Simulation summary

We ran HISS on Sn on In's site with added H near the interface of amorphous HfO2 on amorphous In2O3 (3.0 Å into the amorphous In2O3 from interface 1) (remark: one site in one model; includes a wider rearrangement of the stack; the same calculation in HSE06 missed its lab check) and found that its thermodynamic charge-state transition energy (+4/+2) measured from the valence band top of amorphous In₂O₃ is 1.54 eV.